Computed values

Compound & Space group & Functional & Result \\
\hline
PtZr3P & Cmcm & r2SCAN & DOS(EF) (with SOC) 0.47 per eV per atom; cohesive energy Ec including the spin-orbit interaction 6.18 eV/atom \\
Pb2HgY & P4/mmm & r2SCAN & DOS(EF) (with SOC) 0.54 per eV per atom \\
HfNbRu2 & Fm-3m & r2SCAN & DOS(EF) (with SOC) 0.77 per eV per atom; cohesive energy Ec including the spin-orbit interaction 6.68 eV/atom \\
Sn3In2ZnAu4 & P3m1 & r2SCAN & DOS(EF) (with SOC) 0.34 per eV per atom \\
CuIrYGe2 & I-4m2 & r2SCAN & DOS(EF) (with SOC) 0.62 per eV per atom \\
Pt4Pd2Mg & C2/m & r2SCAN & DOS(EF) (with SOC) 0.99 per eV per atom \\
CoTa4C2 & Cmcm & r2SCAN & DOS(EF) (with SOC) 0.48 per eV per atom; cohesive energy Ec including the spin-orbit interaction 7.69 eV/atom \\
SnGa4In3 & Pmmn & r2SCAN & DOS(EF) (with SOC) 0.44 per eV per atom \\